Simulation summary

We ran GGA-PBEsol on Pb3F5Cl (Cmc21) (at 4.5 GPa) and found that its calculated electronic band gap is 3.7 eV.
We ran revPBE on Ni6GeSi5 (Pmm2) and found that its calculated electronic band gap is 0.0 eV.
We ran HSEsol on HfPtSe4 (C2/m) and found that its calculated electronic band gap is 0.5 eV.
When Li2As3 (C2/m) is calculated with GW (G0W0@PBE), the calculated electronic band gap is 1.0 eV.
When TaWN2 (P-6m2) (-2.25% biaxial strain in the (10-10) plane, other dimensions held) is calculated with GGA-PBEsol, the calculated electronic band gap is 0.0 eV.
We ran PBE+D3(BJ) on PbMg2N2 (P-3m1) and found that its calculated electronic band gap is 0.0 eV.
We ran DFT-LDA on ordered AlSe0.25S0.75 (P3m1) and found that its calculated electronic band gap is 1.1 eV.
When K5AuAs2 (P63/mmc) ((10-10) plane strained biaxially by +1.6%, remaining dimensions unchanged) is calculated with GGA-PBEsol, the calculated electronic band gap is 0.3 eV.
We ran r2SCAN meta-GGA on VB2 (P63/mmc) and found that its calculated electronic band gap is 0.0 eV. Experiment gives VB2 (P6/mmm) a band gap of 0 eV (a metal, no gap).
We ran DFT-LDA on AgCu2Sb (P3m1) (+1.5% strain along the [11-20] axis, no transverse cell relaxation) and found that its calculated electronic band gap is 0.0 eV.
We ran LAK on HfZrSi2O8 (P2) and found that its calculated electronic band gap is 4.4 eV.
We ran AM05 on NaAgNb2O6 (R3) and found that its calculated electronic band gap is 2.0 eV.
We ran GGA-PBE on LaCr2BO6 (R32) and found that its calculated electronic band gap is 1.4 eV.
When ordered MgSe0.25Te0.75 (Cm) ((001) plane strained biaxially by +3%, remaining dimensions unchanged) is calculated with GGA-PBEsol, the calculated electronic band gap is 1.9 eV.
We ran GGA-PBEsol on Ba2LaLi3O7 (Pmmm) and found that its calculated electronic band gap is 0.0 eV.
When InAl2GaO6 (R3) is calculated with HSE06 hybrid DFT, the calculated electronic band gap is 5.0 eV.